Simulation summary

Cu$_{8}$O$_{11}$ (#43)
functional: r²SCAN
density: 6.02 g/cm³
energy above competing phases: 24 meV/atom
cohesive energy: 3.92 eV/atom
states at Fermi level: 0.27 per eV per atom

ScVWO$_{7}$ (#2)
functional: r²SCAN+rVV10
volume: 12 Å³/atom

Zn3MoO6 (R3)
functional: AFQMC on cohesion (with the RPA's size correction)
cohesive energy by AFQMC: 4.46 eV per atom
share of the cohesive energy that comes from correlation: 52 %

CrV$_{2}$O$_{5}$ (#9)
functional: r²SCAN+U
density: 4.78 g/cm³
energy above competing phases: -4 meV/atom

Nb$_{6}$Mn$_{6}$BeGeSi$_{2}$As$_{2}$ (#143), double counting: fixed, bands: r2scan, kelvin: 600
functional: r²SCAN+DMFT at 600 K with a fixed double counting, paramagnetic
paramagnet's gap by DMFT: 0.0 eV
paramagnet's largest lasting local moment along one axis by DMFT: 1.03 μB
largest instantaneous local moment along one axis by DMFT: 2.26 μB

SrZr$_{2}$NbN$_{5}$ (#14)
functional: r²SCAN
volume: 13 Å³/atom

Y2BiO5 (P21)
functional: r²SCAN+rVV10
energy of formation: -2.9 eV/atom

(10$\bar{1}$1) Hf$_{4}$VC$_{3}$As$_{2}$ surface (#164)
functional: GGA-PBEsol
work function: 4.0 eV

(101) CrCoAl$_{2}$ surface (#123)
functional: GGA-PBEsol
surface energy: 2.2 J/m2

SbSe$_{2}$ (#12)
functional: a learned potential, on a structure that the potential relaxed and DFT didn't
volume by a learned potential, on a structure that it relaxed and DFT didn't: 25.74 Å³ per atom
formation energy by a learned potential, on a structure that it relaxed and DFT didn't: -0.216 eV per atom
energy above rivals by a learned potential, on a structure that it relaxed and DFT didn't: 22 meV per atom

CaAgCoF$_{6}$ (#7)
functional: r²SCAN+U
density: 4.58 g/cm³
energy above competing phases: 18 meV/atom

RbNaHfTeO$_{6}$ (#216)
functional: r²SCAN+rVV10
net moment: 0.0 μB/atom